DFT results

formula; system; functional; remark; vacuum level relative to the Fermi level [eV]; Φ(modified) − Φ(unmodified) [eV]
RuO2(110), starting from the clean surface, with 7.7 O per nm² each exchanged for 2 Cl; 1.18 nm² surface cell; RPBE//r²SCAN+rVV10; "a rebuilt layer, which a real surface needn't reach; its electronic state is in doubt"; 6.63; 1.27